DFT results

| formula | symmetry | system | method | remark | result |
|---|---|---|---|---|---|
| Rb2CdF6 | Fm-3m | - | rSCAN | doubtful: a missing or small moment may come from starting with too little spin, or none | density of states within about 0.2 eV of the Fermi energy 0.979 states/eV per atom |
| orthorhombic Ti₂SiGe | Cmmm | - | r2SCAN+rVV10 | - | density of states within about 0.2 eV of the Fermi energy 0.563 states/eV per atom |
| cubic GaNiP | F-43m | - | SOGGA11 | - | density of states within about 0.2 eV of the Fermi energy 0.344 states/eV per atom; mean magnitude of the group velocity on the Fermi surface 5.688 10⁵ m/s; Hill shear modulus 18.09 GPa; aggregate Young's modulus Y (VRH) 51.43 GPa; stiffness matrix element C11 124.4 GPa; stiffness matrix element C12 101.9 GPa |
| Nd3PbN | Pm-3m | - | GGA-PBEsol | - | density of states within about 0.2 eV of the Fermi energy 5.287 states/eV per atom; near-E_F spin polarization 98.06 %; highest spin magnetic moment among all atomic sites 3.190 Bohr magnetons |
| tetragonal CuNiIr | I4mm | - | DFT-LDA | - | density of states within about 0.2 eV of the Fermi energy 1.234 states/eV per atom; mean magnitude of the group velocity on the Fermi surface 2.725 10⁵ m/s |
| L12 GaPt₃ | Pm-3m | - | HSE | - | density of states within about 0.2 eV of the Fermi energy 0.546 states/eV per atom; mean magnitude of the group velocity on the Fermi surface 4.152 10⁵ m/s |
| rhombohedral LuBaTe₂ | R-3m | on the lattice of BaLaTe2 | HSE | - | density of states within about 0.2 eV of the Fermi energy 0.485 states/eV per atom; mean magnitude of the group velocity on the Fermi surface 5.343 10⁵ m/s |
| hexagonal GaNiTi | P-62m | +1% biaxial strain in the (10-10) plane, other dimensions held | HSE | - | density of states within about 0.2 eV of the Fermi energy 0.329 states/eV per atom; energy relative to the unstrained structure 2.921 meV/atom; mean in-plane normal stress in the tension-positive convention 3.463 GPa |
| tetragonal GaAlPd₂ | P4/mmm | - | HSE | - | density of states within about 0.2 eV of the Fermi energy 0.256 states/eV per atom; mean magnitude of the group velocity on the Fermi surface 11.48 10⁵ m/s; Hill shear modulus 45.59 GPa; aggregate Young's modulus Y (VRH) 125.1 GPa; stiffness matrix element C11 241.7 GPa; stiffness matrix element C12 97.56 GPa |
| orthorhombic Mo₂NbSi₆ | C222 | - | r2SCAN+rVV10 | - | density of states within about 0.2 eV of the Fermi energy 0.263 states/eV per atom |
| trigonal TiHf₂S₂Se₄ | P3m1 | -4.5% biaxial strain in the (0001) plane, other dimensions held | MGGAC | - | density of states within about 0.2 eV of the Fermi energy 0.107 states/eV per atom |
| KLiAl2Si2 | P4mm | - | DFT-LDA | - | density of states within about 0.2 eV of the Fermi energy 0.153 states/eV per atom |
| Mg2Pd2Al | Immm | +1% uniaxial strain along [001] | GGA-PBEsol | - | density of states within about 0.2 eV of the Fermi energy 0.378 states/eV per atom; energy relative to the unstrained structure 0.400 meV/atom; uniaxial stress (+ tensile, − compressive) 0.825 GPa |
| A15 SnNb₃ | Pm-3n | -1.6% uniaxial strain along [001] | HSE | - | density of states within about 0.2 eV of the Fermi energy 0.928 states/eV per atom |
| cubic Cu₃Li | Pm-3m | - | vdW-DF2 | - | density of states within about 0.2 eV of the Fermi energy 0.359 states/eV per atom |
| cubic NiY | Pm-3m | - | MS-B86bl | - | density of states within about 0.2 eV of the Fermi energy 0.677 states/eV per atom; mean magnitude of the group velocity on the Fermi surface 6.160 10⁵ m/s; directionally averaged bare plasma frequency 6.030 eV; ρ_0λ averaged over transport directions 8.487 10⁻¹⁶ Ω m² |